Computed values

r²SCAN+D4 predicts that InAsS4 in I-4 has a formation energy from the elements of -0.4 eV per atom.
DFT-r2SCAN gives PbSe2O6 in No. 14 a formation energy from the elements of -0.8 eV per atom.